Calculations on Ti2SnS4Te2 [Cm, no. 8] with MS-PBEl (remark: doubtful: it includes the strain energy of another functional's geometry) yield a formation energy per atom of -0.78 eV atom⁻¹.

Calculations on HfTiSSe2Te [Pm, no. 6] with HSE06+D3(BJ) (remark: doubtful: it includes the strain energy of another functional's geometry) yield a formation energy per atom of -1.33 eV atom⁻¹.

With DFT-r2SCAN, we obtain for CoNiGe2 [P21/m, no. 11] a formation energy per atom of -0.03 eV atom⁻¹.

With DFT-PBEsol, we obtain for K2MgBr2Cl2 [I4/mmm, no. 139] a formation energy per atom of -1.89 eV atom⁻¹.

With DFT (LDA), we obtain for CuAsSeTe [R-3m] (remark: doubtful: it includes the strain energy of another functional's geometry) a formation energy per atom of 0.05 eV atom⁻¹.

With PET-OMat-S+D3(BJ) (machine-learned potential), we obtain for AlBrI2 [P-1] a formation energy per atom of -1.08 eV atom⁻¹.

Calculations on NbNi2Rh3Al2 [P3m1, no. 156] with DFT-r2SCAN yield a formation energy per atom of -0.49 eV atom⁻¹.

With DFT-PBEsol, we obtain for Co3Al [P4/mmm] a formation energy per atom of -0.21 eV atom⁻¹.

Calculations on NiPbF6 [R-3, no. 148] with SCAN (remark: doubtful: it includes the strain energy of another functional's geometry) yield a formation energy per atom of -2.15 eV atom⁻¹.

With DFT-r2SCAN, we obtain for GeSc2Se2Te2 [R-3m, no. 166] a formation energy per atom of -0.66 eV atom⁻¹.

Calculations on Ta3Re4Si [Pmmm, no. 47] with DFT (LDA) (remark: doubtful: it includes the strain energy of another functional's geometry) yield a formation energy per atom of -0.32 eV atom⁻¹.

With DFT-r2SCAN, we obtain for Pb3SiC [Ima2, no. 46] a formation energy per atom of 0.53 eV atom⁻¹.

With PET-OMat-S (machine-learned potential), we obtain for Ir2Cu5 [R-3m, no. 166] a formation energy per atom of 0.05 eV atom⁻¹.

Calculations on HfMnRhNi [F-43m, no. 216] with DFT-r2SCAN yield a formation energy per atom of -0.57 eV atom⁻¹.

With DFT-PBEsol, we obtain for ZrNb2WC4 [C2/m] a formation energy per atom of -0.53 eV atom⁻¹.

With DFT (LDA), we obtain for Ti5Ir4Al [P4/mmm] a formation energy per atom of -0.72 eV atom⁻¹.

Calculations on Sc2GeSe4 [Fd-3m, no. 227] with DFT-PBEsol yield a formation energy per atom of -1.23 eV atom⁻¹.

With DFT-r2SCAN, we obtain for Fe7InN2 [P4/mmm] (remark: doubtful: it includes the strain energy of another functional's geometry) a formation energy per atom of 0.00 eV atom⁻¹.

With MS1, we obtain for Ru4Si3Ge3 [C222] (remark: doubtful: it includes the strain energy of another functional's geometry) a formation energy per atom of -0.43 eV atom⁻¹.

Calculations on CaTiH6 [R-3, no. 148] with RPA@r2SCAN (remark: doubtful: it includes the strain energy of another functional's geometry) yield a formation energy per atom of 0.07 eV atom⁻¹.

Calculations on Ag3VF7 [Cm] with MS-PBEl (remark: doubtful: it includes the strain energy of another functional's geometry) yield a formation energy per atom of -1.69 eV atom⁻¹.

With BEEF-vdW, we obtain for C2GeSi [R3m, no. 160] (remark: doubtful: it includes the strain energy of another functional's geometry) a formation energy per atom of 0.38 eV atom⁻¹.

With PET-MAD-S 1.6 (machine-learned potential), we obtain for Pb4Sb2S [I4/mmm, no. 139] a formation energy per atom of 0.06 eV atom⁻¹.

Calculations on Pt3PbSb2 [Cmcm, no. 63] with MACE-MPA-0 (machine-learned potential) yield a formation energy per atom of -0.40 eV atom⁻¹.